Calculated properties

With r2SCAN, we obtain for Ti at the coincidence-site interface formed by joining Mo(110) to Ru(0001) (lowest-energy site, 1 solute per 1.05 nm², 15:16 coincidence of surface cells, 24.7° rotation, Ru strained 3% and 0.9%) (remark: an idealized interface, with no sites tried inside the Ru) a shortest Ti-Ru distance from the solute of 2.55 Å, a shortest Ti-Mo distance from the solute of 2.73 Å, a net atomic charge of the Ti solute (Bader) of 1.28 e and a titanium solute atomic volume from Voronoi analysis of 16.0 Å^3.

Calculations on Ti at the (21-31) twin boundary in hcp Ru (most stable site, one solute atom per 0.93 nm²) with r2SCAN yield a shortest Ti-Ru distance from the solute of 2.49 Å, a net atomic charge of the Ti solute (Bader) of 1.46 e and a titanium solute atomic volume from Voronoi analysis of 16.2 Å^3.